Simulation summary

Task: estimate the r2SCAN+rVV10 result for the band of the rock of CH3 bonded to Si (mixed with the antisymmetric Si-C stretch of CH3 bonded to Si; the 2nd highest in wavenumber of 3 such; 2 modes per cell) at the reacting site before the step O-SiMe3* + AlMe2(OiPr) → O-AlMe(OiPr)* + SiMe4 (earlier: SiMe3(NMe2) binds at O-H and loses NMe2 as HNMe2) on α-cristobalite SiO2(101) with 4.9 single silanols per nm² (1.6 nm² cell) (remark: such values missed their lab check in r2SCAN+rVV10).
Answer: intensity-weighted mean harmonic frequency 763 cm⁻¹ and harmonic wavenumber with deuterium substituted for hydrogen 622 cm⁻¹